First-principles data

Sn substituting for Ni at the Σ9 (221)[1-10] symmetric tilt grain boundary in CsCl-type NiAl, most stable site, one solute atom per 0.74 nm² by r2SCAN -> d_min(Sn-Ni) at the Sn solute 2.48 Å, d_min(Sn-Al) at the Sn solute 2.62 Å, Q_Bader(Sn solute) -1.07 e, site volume of the Sn solute from Voronoi tessellation 14.8 Å^3